Q: What does DFT-PBEsol give for tetragonal MnCoLi2 intermetallic [P4/mmm]?
A: The m_L (most magnetic element) is 0.020 μB.